GGA-PBE gives ZrTaC2 (space group R-3m) a density of states within about 0.4 eV of the Fermi level of 0.277 states/eV per atom.